r2SCAN predicts that Li4 Se4 Ti1 (I-42m, #121) has a nearest neighbours (Ti–Se) of 2.38 Å and a nearest neighbours (Li–Se) of 2.58 Å. r2SCAN gives Ni7 Ti6 Zn16 (Fm-3m, #225) a nearest neighbours (Ni–Zn) of 2.38 Å and a nearest neighbours (Ti–Zn) of 2.72 Å.